Calculated properties

Task: estimate the TASK result for nitrogen vacancy (V_N) in the vicinity of the Si3N4/Si(111) interface (site in the amorphous Si3N4 film, 5.4 Å off interface 1, CN = 3 (Si)) (remark: one site in one model; the defect moves or rebonds away from this site; the same calculation in HSE06 missed its lab check).
Answer: (+1/-1) charge transition level above the Si VBM 0.24 eV